Simulation summary

According to DFT-HSE06, CeMoO4Br [Pc] has a magnitude of the largest Ce magnetic moment within atomic spheres of 0.95 μB.

At the DFT-HSE06 level, Co2(OH)3Cl (cobalt hydroxychloride) [C2/m, No. 12] shows a magnitude of the largest Co magnetic moment within atomic spheres of 2.65 μB.

At the DFT-HSE06 level, Fe3OF5 [Pmn21] shows a magnitude of the largest Fe magnetic moment within atomic spheres of 3.97 μB and a magnitude of the largest O magnetic moment within atomic spheres of 0.28 μB.

According to DFT-HSE06, MnMgP2O7 [P-1, No. 2] has a magnitude of the largest Mn magnetic moment within atomic spheres of 4.14 μB.